Calculated properties

With r²SCAN+rVV10 with HSE06 band edges, we obtain for a selenium-site vacancy (V_Se) in GaSe2 (No. 1) (site 1a at 0.5 0.89 0.24) (remark: From another starting structure this defect rearranged the whole cell, so a lower form exists, its energies are upper limits, and its levels may be wrong) an E_ZPL (hole capture, initial charge -1) of 1.02 eV, a relaxation energy for hole capture in charge state -1 of 0.52 eV, a mean phonon energy of the q → q + 1 hole-capture transition with q = -1 of 15 meV, a lower bound on the HR factor for hole capture at charge -1 of 35.0, a classical NMP hole-capture barrier (initial charge state -1) of 0.12 eV and a PL band maximum ħω_max for radiative capture of a VBM hole in charge state -1 of 0.49 eV.
With r²SCAN with HSE06 band edges, we obtain for lithium-site zinc (Zn_Li) in W2Li2O7 (No. 2) (site 2i at 0.14 0.5 0.77) (remark: further charges may be stable) an unpaired-electron count n_unp at a net charge of +1 of 0.00 and an unpaired-electron count n_unp at a net charge of 0 of 1.
With r2SCAN meta-GGA, we obtain for Pt3SrP (No. 129) a DOS(EF) (with SOC) of 0.46 per eV per atom.
With HSE06 hybrid DFT, we obtain for Mo vacancy in 2H-MoSeS (P63mc) an acceptor ionization energy (0/−1) of 0.40 eV, a transition level ε(0/−1) measured down from the CBM of 0.96 eV, a transition level ε(−1/−2) measured from the VBM of 1.06 eV and a transition level ε(−1/−2) measured down from the CBM of 0.30 eV.
With r²SCAN with HSE06 band edges, we obtain for an oxygen antisite on the tin site (O_Sn) in antiperovskite SnCa3O (No. 221) (remark: further charges may be stable) an unpaired-electron count n_unp at a net charge of +1 of 1 and an unpaired-electron count n_unp at a net charge of 0 of 0.00.
With r2SCAN meta-GGA, we obtain for an isolated Ge impurity in V8N (No. 136) (remark: it replaces V; with a chemical potential of -0.03 eV for the replaced atom) a ΔH_sol (elemental solute reference) of -0.99 eV.
With r²SCAN with HSE06 band edges, we obtain for bismite (Bi2O3) a p-type doping limit above the VBM of 0.86 eV and an n-type pinning energy below the conduction band minimum of 0.77 eV.
With r2SCAN meta-GGA, we obtain for the (10-11) surface of TiP-type ZrAs (P63/mmc) (ending in half a plane of As over As and Zr) a displacement of surface arsenic atoms away from the middle of the slab of 0.06 Å.
With r2SCAN meta-GGA, we obtain for a (100) slab of θ-Al2Cu (terminated by a half-occupied layer of Cu, with Al beneath) a mean in-plane tensile surface stress of 0.2 N/m.
Calculations on the (100) surface of LaFeSi2 (Cmcm) (ending in LaFeSi2 over LaFeSi2) with r2SCAN meta-GGA yield an E_surf of 1.47 J m⁻².
With r2SCAN meta-GGA, we obtain for V12O29 (C2/m) a magnetization M of 0.05 μB/atom.
Calculations on C on O's site in MgS2O7 (P-1) (site 2i at 0.22 0.52 0.86) with HSE06 hybrid DFT yield a transition level ε(−1/−2) measured from the VBM of 6.34 eV and a transition level ε(−1/−2) measured down from the CBM of 1.52 eV.
With r2SCAN meta-GGA, we obtain for a neutral Cd vacancy in CdZnSi2As4 (I-4) (Cd-rich) a formation energy without structural relaxation of 2.96 eV and a net moment change of 0.0 Bohr magnetons.
Calculations on a (10-1) slab of C16H36Ag2N4O5 (No. 5) (terminated by H (out of 3 H), with H (out of CH3O), C, CH2O (out of CH3O), 2 H, 2 H (out of 3 H) and O beneath) with r²SCAN+rVV10 yield an offset of occupied surface levels above the VB edge of 0.16 eV and a mean in-plane tensile surface stress of 0.0 N/m.
With r2SCAN meta-GGA, we obtain for the arsenic-indium pair (As_Si–In_Si) in Si a ΔE relative to the closest pair (lowest found, q = 0, d = 3.85 Å) of 0.50 eV, a ΔE relative to the closest pair (lowest found, q = 0, d = 4.52 Å) of 0.55 eV and a ΔE relative to the closest pair (lowest found, q = 0, d = 5.45 Å) of 0.58 eV.
Calculations on a (001) slab of Ga4Co3Fe (No. 123) (terminated by a half-occupied layer of Fe, with Ga beneath) with r2SCAN meta-GGA yield an E_surf of 2.07 J m⁻².